Calculated properties

Cs2PtCl4 (cesium tetrachloroplatinate(II)) [No. 123], Ga_Pt center, 1 in 4 / WC / net spin magnetization integrated over the cell 1 μB / max. atomic spin moment ms 0.272 μB
ordered MgS0.25Te0.75 [No. 31], Au_Mg center (site 3 of 3), 1 in 16 / DFT-r2SCAN / net spin magnetization integrated over the cell 1 μB / max. atomic spin moment ms 0.234 μB
Rb2H2SeO2Cl4 [No. 36], N_O center (3-fold site), 1 in 8 / DFT-HSE06 / net spin magnetization integrated over the cell 1 μB
In2Al5As5Sb2 [No. 8], Pb_In center (site 2 of 2), 1 in 6 / r²SCAN+rVV10 (remark: doubtful) / net spin magnetization integrated over the cell 0.333 μB / max. atomic spin moment ms 0.050 μB
ordered Hf0.25Zr0.75S1.75Se0.25 [No. 156], Nb_Zr center (site 1 of 3), 1 in 9 / r²SCAN+D3(BJ) (remark: doubtful) / net spin magnetization integrated over the cell 0.980 μB
alpha-copper(I) gallium oxide, Mn_Cu center, 14.3% Mn / DFT (LDA) / net spin magnetization integrated over the cell 4.074 μB / max. atomic spin moment ms 4.110 μB
Zn2Si3O8 [No. 12], H_O center (site 1 of 4), 1 in 24 / DFT-PBEsol / net spin magnetization integrated over the cell 1 μB / max. atomic spin moment ms 0.064 μB
HP3-silicon(IV) sulfide, In_Si center, 1 in 16 / DD-r²SCANH / net spin magnetization integrated over the cell 1 μB / max. atomic spin moment ms 0.114 μB
CaO (burnt lime), K_Ca center, 1 in 16 / DFT-PBEsol (remark: doubtful: the moment doesn't fit the electron count, so bands are partly filled on this k-mesh) / net spin magnetization integrated over the cell 0.779 μB / max. atomic spin moment ms 0.091 μB
rutile-type zirconium(IV) oxide [No. 136], neutral H_i center, 24-atom cell / DFT-PBEsol (remark: doubtful) / net spin magnetization integrated over the cell 0.000 μB / max. atomic spin moment ms 0.000 μB
M-yttrium orthotantalate [No. 15], Sn_Y center, 1 in 4 / DFT-r2SCAN (remark: doubtful: the moment doesn't fit the electron count, so bands are partly filled on this k-mesh) / net spin magnetization integrated over the cell 0.625 μB / max. atomic spin moment ms 0.161 μB
macedonite (lead(II) titanate), Cu_Ti center, 1 in 8 / DFT-PBEsol (remark: doubtful: the moment doesn't fit the electron count, so bands are partly filled on this k-mesh) / net spin magnetization integrated over the cell 2.852 μB / max. atomic spin moment ms 0.893 μB
wurtzite magnesium telluride [No. 186], Br_Te center, 1 in 18 / mBEEF (remark: doubtful: the moment doesn't fit the electron count, so bands are partly filled on this k-mesh) / net spin magnetization integrated over the cell 0.748 μB / max. atomic spin moment ms 0.023 μB
ordered Cd0.2Zn0.8S [No. 8], neutral H_i center, 30-atom cell / DFT-r2SCAN / net spin magnetization integrated over the cell 0.926 μB / max. atomic spin moment ms 0.167 μB
NbVO5 [No. 62], Ru_Nb center, 1 in 4 / TM (remark: doubtful: the moment doesn't fit the electron count, so bands are partly filled on this k-mesh) / net spin magnetization integrated over the cell 2.5 μB / max. atomic spin moment ms 1.471 μB
L12 Fe3Pt, Au_Fe center, 1 in 24 / DFT-PBEsol (remark: doubtful) / net spin magnetization integrated over the cell 62.5 μB
ReCl2Br2 [No. 71], Se_Cl center, 1 in 12 / rVV10 / net spin magnetization integrated over the cell 1 μB / max. atomic spin moment ms 0.852 μB
In4Se3S [Pmm2], Sn substituting for In (site 4 of 4), 1 in 16 / rVV10 (remark: doubtful: the moment doesn't fit the electron count, so bands are partly filled on this k-mesh) / net spin magnetization integrated over the cell 0.556 μB / max. atomic spin moment ms 0.063 μB
Sr3ScCrO6 [No. 167], P_O center, 1 in 24 / DFT-r2SCAN (remark: not the ground state) / net spin magnetization integrated over the cell 11 μB / max. atomic spin moment ms 2.476 μB
GeS2 (germanium disulphide) [No. 43], B_Ge center (site 1 of 2), 1 in 12 / DFT-r2SCAN / net spin magnetization integrated over the cell 1 μB / max. atomic spin moment ms 0.180 μB
ScInGa2O6 [No. 8], N_O center (next to 3 Ga), 1 in 18 / DFT-r2SCAN / net spin magnetization integrated over the cell 1 μB / max. atomic spin moment ms 0.735 μB
NaBiF6 (sodium hexafluorobismuthate) [No. 148], neutral F_i center, 32-atom cell / DFT-PBEsol (remark: doubtful: it relaxed to a cell whose proportions differ from the given one's by over 8%) / net spin magnetization integrated over the cell 1 μB / max. atomic spin moment ms 0.468 μB
Cd5ZnS4Se2 [Cm], neutral Cd vacancy (site 2 of 5), 24-atom cell / DFT-HSE06 (remark: doubtful) / net spin magnetization integrated over the cell 2 μB
ZnMnSiO5 [No. 2], Ta_Mn center (site 1 of 2), 1 in 4 / vdW-DF2 (remark: not the ground state) / net spin magnetization integrated over the cell 9.988 μB / max. atomic spin moment ms 3.128 μB
Ni2SiO4 [Fd-3m], Cu substituting for Si, 1 in 4 / DFT-PBEsol / net spin magnetization integrated over the cell 13 μB / max. atomic spin moment ms 1.460 μB
AsP, Ge_As center in a sheet, 25% Ge / DFT-PBEsol (remark: doubtful) / net spin magnetization integrated over the cell 0.440 μB / max. atomic spin moment ms 0.092 μB
t-elemental selenium, Mo_Se center, 3.7% Mo / DFT (LDA) (remark: doubtful: the moment doesn't fit the electron count, so bands are partly filled on this k-mesh) / net spin magnetization integrated over the cell 1 μB / max. atomic spin moment ms 0.834 μB
ordered RbSr0.5Ca0.5As [No. 115], neutral V_Ca center, 24-atom cell / MVS / net spin magnetization integrated over the cell 2 μB / max. atomic spin moment ms 0.194 μB
W2MoSe2Te4 [No. 187], Nb_Mo center, 1 in 4 / r²SCAN+rVV10 (remark: doubtful: the moment doesn't fit the electron count, so bands are partly filled on this k-mesh) / net spin magnetization integrated over the cell 0.773 μB / max. atomic spin moment ms 0.086 μB
Al3As2Sb [No. 6], neutral V_Sb center (site 1 of 2), 48-atom cell / DFT-r2SCAN / net spin magnetization integrated over the cell 1 μB / max. atomic spin moment ms 0.190 μB
pyrochlore Sc2Mn2O7, Cd_Sc center, 1 in 8 / r²SCAN+rVV10 / net spin magnetization integrated over the cell 23 μB / max. atomic spin moment ms 2.668 μB
zinc-blende GaAs [F-43m], Ru substituting for Ga, 1 in 16 / AK13 / net spin magnetization integrated over the cell 1 μB / max. atomic spin moment ms 0.656 μB